| Crystal | Space group | Functional | Density [g/cc] | Decomposition energy ΔEd (compound minus competing phases) [meV per atom] | E_coh [eV/atom] | N(EF) [per eV per atom] |
|---|---|---|---|---|---|---|
| Zr3CoSi3 | C2/m | r2SCAN meta-GGA | 6.00 | -2 | 6.04 | 0.37 |